DFT results

* MgO in Fm-3m, Al on Mg's site next to a vacancy of Mg, charge 0, spin 1/2, about Cs symmetry, nucleus: Mg with 6 O at 2.03 to 2.15 Å, 2.15 Å from the atom with the most spin, mean of 2 alike: HSE (remark: HSE06, which gave the structure, may spread the hole too far; its structure isn't quite that of the measured centre; the isotropic part lacks core polarization) principal ²⁵Mg hyperfine value (smallest in size) 1.72 MHz, principal ²⁵Mg hyperfine value (middle in size) 2.39 MHz, principal ²⁵Mg hyperfine value (largest in size) 2.43 MHz
* GaN (gallium(III) nitride), P–Mg complex (PN–MgGa), charge 0, spin 1/2, about C3v symmetry, nucleus: Mg with 3 N at 1.99 Å and 1 P at 2.49 Å, part of the defect, 2.49 Å from the atom with the most spin: HSE (remark: the isotropic part lacks core polarization) principal ²⁵Mg hyperfine value (smallest in size) 3.03 MHz, principal ²⁵Mg hyperfine value (middle in size) 8.29 MHz, principal ²⁵Mg hyperfine value (largest in size) 8.29 MHz
* alpha-aluminium oxide, Mg–C complex (MgAl–CO), charge 0, spin 1/2, about C1 symmetry, nucleus: Mg with 5 O at 1.94 to 2.17 Å, part of the defect, 2.44 Å from the atom with the most spin: HSE (remark: the isotropic part lacks core polarization) principal ²⁵Mg hyperfine value (smallest in size) -0.96 MHz, principal ²⁵Mg hyperfine value (middle in size) -0.98 MHz, principal ²⁵Mg hyperfine value (largest in size) -3.86 MHz